CuTiSe$_{2}$ [R3m] / r²SCAN / formation energy -0.89 eV/atom
Cd$_{27}$Te$_{23}$Se$_{4}$ [F$\bar{4}$3m] / r2SCAN+rVV10 / density 5.76 g/cm³ / cohesive energy 2.43 eV/atom